Computed values

1. CsNa2NbSe4 [I-42m, tetragonal]: r2SCAN+rVV10 cell volume per atom 32 Å³ per atom
2. HgGa2Te2Br4 [P2/m]: r2SCAN+rVV10 cell volume per atom 33 Å³ per atom
3. Li5Si2 [R-3m]: r2SCAN meta-GGA formation energy per atom -0.3 eV per atom
4. ordered Rb0.5Na0.5NbO3 [Amm2, orthorhombic], non-spin-polarized: r2SCAN meta-GGA formation energy per atom -2.7 eV per atom
5. TiRuRhIn [F-43m]: r2SCAN meta-GGA theoretical electronic band gap 0.0 eV
6. LaThZn2 [P4/mmm, tetragonal]: r2SCAN meta-GGA density 8.20 g cm⁻³, atomization energy per atom 3.46 eV per atom, N(E_F) 0.923 per eV per atom
7. BiThO3(IO3) [Pca2_1, orthorhombic]: HSE06 hybrid DFT theoretical E_g^dir 4.00 eV, bandgap calculated with spin–orbit coupling (SOC) 3.25 eV
8. Li3SnSb3Te7 [R3, rhombohedral]: r2SCAN+rVV10 cell volume per atom 29 Å³ per atom
9. CsAsS2 [C2/m, monoclinic]: HSE06 hybrid DFT theoretical electronic band gap 2.1 eV
10. VO2F·H2O [Cm, monoclinic]: r2SCAN meta-GGA ε_∞ (r2SCAN) 3.27
11. TiTa3B4 [Pmm2]: r2SCAN+rVV10 solar absorption efficiency of a flat surface 45 %, localized surface plasmon resonance quality factor −ε_1/ε_2 at 633 nm 0.00, R(633 nm) 53 %, reflectance difference between polarizations at 633 nm 3 points
12. MgOs2Si [Fm-3m, cubic]: DFT (PBEsol) formation energy per atom 0.0 eV per atom